Simulation summary

Calculations on Zn on the Al site in Al1 Rh1 Ru1 Ti1 (F-43m) (substituted fraction x = 1/8) with mBEEF yield a density of electronic states g(E) within roughly 0.4 eV on either side of the Fermi level of 0.239 states/eV per atom.
Calculations on Hf on the Ti site (6-fold site) in Bi1 C3 Ti4 (P6_3/mmc) (12.5% Hf-doped) with GGA-PBEsol yield a density of electronic states g(E) within roughly 0.4 eV on either side of the Fermi level of 0.473 states/eV per atom.
With HISS, we obtain for Ga1 Ge1 La1 Rh2 (I4mm) a density of electronic states g(E) within roughly 0.4 eV on either side of the Fermi level of 0.352 states/eV per atom.
Calculations on H on the O site (4-fold site) in Cu3 Ni1 O6 (Cmmm) (substituted fraction x = 1/18) with r²SCAN (remark: doubtful) yield a density of electronic states g(E) within roughly 0.4 eV on either side of the Fermi level of 0.331 states/eV per atom, a DOS spin polarization near E_F of -20.16 %, a net spin magnetisation per cell of 8.005 μB and a highest spin magnetic moment among all atomic sites of 0.917 μB.
With r2SCAN+rVV10, we obtain for C on the O site (next to 1 Cu) in Cu1 O3 Sr2 (Immm) (substituted fraction x = 1/15) a density of electronic states g(E) within roughly 0.4 eV on either side of the Fermi level of 0.247 states/eV per atom.
With HSE, we obtain for a neutral W-on-Cr antisite in WCr4Al (F-43m) (24-atom cell) a density of electronic states g(E) within roughly 0.4 eV on either side of the Fermi level of 0.384 states/eV per atom.
With rVV10, we obtain for Bi2 Nb9 S16 (Cm) (intermediate pair) a density of electronic states g(E) within roughly 0.4 eV on either side of the Fermi level of 0.556 states/eV per atom and a pair association energy (negative favors association) of 0.177 eV.
Calculations on Pd substituting for Ni in FeNiZn2 (P4/mmm) (1 in 8) with r2SCAN+rVV10 yield a density of electronic states g(E) within roughly 0.4 eV on either side of the Fermi level of 0.480 states/eV per atom, a DOS spin polarization near E_F of -37.49 %, a net spin magnetisation per cell of 20.04 μB and a highest spin magnetic moment among all atomic sites of 2.814 μB.
With GGA-PBEsol, we obtain for Pt substituting for Ir in Ta2NbIr (P42/mmc) (1 in 8) a density of electronic states g(E) within roughly 0.4 eV on either side of the Fermi level of 0.679 states/eV per atom.
Calculations on Sb on the Sn site in Al1 La9 Sn2 (P4/mmm) (substituted fraction x = 1/4) with vdW-DF3-opt1 yield a density of electronic states g(E) within roughly 0.4 eV on either side of the Fermi level of 1.248 states/eV per atom.
Calculations on Al2 Pt1 Si1 Sr1 (Fmm2) with LDA yield a density of electronic states g(E) within roughly 0.4 eV on either side of the Fermi level of 0.352 states/eV per atom.
Calculations on Al substituting for Fe in Fe2Pd5 (P-1) (1 in 8) with r²SCAN yield a density of electronic states g(E) within roughly 0.4 eV on either side of the Fermi level of 0.609 states/eV per atom, a DOS spin polarization near E_F of -55.05 %, a net spin magnetisation per cell of 28.63 μB and a highest spin magnetic moment among all atomic sites of 3.508 μB.
Calculations on C1 N2 Nb3 (Immm) with r²SCAN yield a density of electronic states g(E) within roughly 0.4 eV on either side of the Fermi level of 0.381 states/eV per atom.
Calculations on Cu13Zn3 (P-6m2) with SOGGA yield a density of electronic states g(E) within roughly 0.4 eV on either side of the Fermi level of 0.288 states/eV per atom.
With r2SCAN+D3(BJ), we obtain for Sb substituting for Te (site 2 of 3) in Hf2STe3 (Pm) (1 in 12) a density of electronic states g(E) within roughly 0.4 eV on either side of the Fermi level of 0.229 states/eV per atom.
Calculations on Zn on the Mg site in Bi1 Mg2 Pd1 (P4/mmm) (substituted fraction x = 1/16) with r2SCAN+SOC yield a density of electronic states g(E) within roughly 0.4 eV on either side of the Fermi level of 0.349 states/eV per atom.